| crystal | symmetry | system | theory | result |
|---|---|---|---|---|
| Ti2NbRu6Al3 | P-3m1 | - | PBEsol | formation energy -0.71 eV per atom |
| BGaRu2 | P2_1/m | Zn atom occupying a Ga lattice site, 1 out of 8 | r2SCAN+SOC | electronic density of states near the Fermi level (within about 0.4 eV) 0.382 states/eV per atom |
| ScIrCoSn | F-43m | - | PBEsol | lowest ω_opt(Γ) (< 0 if imaginary) 148.0 1/cm |
| TiWCN | P3 | Nb substituting for Ti (site 3 of 3), 1 in 9 | PBEsol | electronic density of states near the Fermi level (within about 0.4 eV) 0.329 states/eV per atom |
| ordered Cd0.2Hg0.2Zn0.6Se | Imm2 | (100)-oriented surface, 4.1-Å-thick slab | PBEsol | CBM depth below vacuum 3.77 eV |
| ZrSn2S4Se2 | C2/m | - | BEEF-vdW | conduction-band effective mass 0.86 mₑ |
| ordered Sn0.4Ge0.6 | C2/m | Si atom occupying a Ge lattice site (site 2 of 3), 1 out of 18 | HISS | electronic density of states near the Fermi level (within about 0.4 eV) 0.037 states/eV per atom |
| GaPd4SnZn2 | P4/mmm | - | optPBE-vdW | electronic density of states near the Fermi level (within about 0.4 eV) 0.432 states/eV per atom |